Task: estimate the PET-OMAD-S (machine-learned potential) result for Ta2BP (P63/mmc) (remark: without LO-TO splitting).
Answer: highest optical phonon frequency at Γ 667 cm⁻¹

Task: estimate the DFT (PBEsol) result for a neutral F vacancy (site 2 of 6) in K2AsHF6 (P1) (30-atom cell).
Answer: total spin magnetic moment of the cell 1 Bohr magnetons and maximum atom-resolved spin moment 0.205 Bohr magnetons

Q: What does HSE06 hybrid DFT give for YCuP (110) (I41md) (4.1 Å film) (remark: doubtful: it includes the strain energy of another functional's geometry)?
A: The surface energy γ is 1.35 J/m^2.

Q: What does HSE06 hybrid DFT give for a neutral Mo monovacancy (v_Mo) in V2MoSi (Ama2) (32-atom cell, from the pure elements) (remark: doubtful: it includes the strain energy of another functional's geometry)?
A: The E_f is 3.44 eV.

Q: What does PET-OMat-S (machine-learned potential) give for Ni2AuIn (P6mm)?
A: The ΔH_f is -0.03 eV atom⁻¹.

Q: What does HSE06 hybrid DFT give for a neutral N interstitial in ScZr2Al (P4/mmm) (32-atom cell)?
A: The N(E) within ~0.4 eV of E_F is 0.761 states/eV per atom.

Task: estimate the r2SCAN meta-GGA result for HPbOI (010) (Pnma) (6.3 Å film).
Answer: surface energy γ 0.28 J/m^2

Task: estimate the DFT (PBEsol) result for Zr substituting for Pt (site 1 of 3) in PtS (P42/m) (1 in 16).
Answer: energy of substitution -1.70 eV